PET-OMAD-S (machine-learned potential) gives SrB6 [Pm-3m] a lowest optical-branch frequency at the BZ center (negative for an imaginary mode) of 210.3 cm^-1. r2SCAN meta-GGA gives MgHgSeTe [P3m1, no. 156] a lowest optical-branch frequency at the BZ center (negative for an imaginary mode) of 32.56 cm^-1. r2SCAN meta-GGA gives B1 ZrN (biaxially strained by +4.5% in the (110) plane) a lowest optical-branch frequency at the BZ center (negative for an imaginary mode) of 369.5 cm^-1. PET-OMAD-S (machine-learned potential) predicts that GaP [Pa-3, no. 205] has a lowest optical-branch frequency at the BZ center (negative for an imaginary mode) of 84.91 cm^-1.